Computed values

Calculations on interstitial F at the Si-terminated CoSi2(111)–N-terminated WC-type TaN(0001) coincidence boundary (one impurity atom per 0.86 nm², near-coincidence match of 7:12 surface cells, in-plane rotation 10.9°, misfit accommodated by straining TaN -2.2% and -2.2%) with DFT-r2SCAN (remark: not checked against measurements; an idealized interface, with no sites tried inside the TaN; a lower structure may exist; the clean interface may be only metastable; the fracture surfaces are metastable; the conductor would break within itself first) yield an energy to move a solute from an interstitial site in bulk CoSi2 to the TaN fracture surface (negative if bound) of -5.97 eV.